Calculated properties

cubic CsSnBr3 [Pm-3m]
functional: HSE06
theoretical smallest direct gap: 0.935 eV

ordered Si0.5Ge0.5 [P3m1]
functional: HSE06
theoretical smallest direct gap: 1.119 eV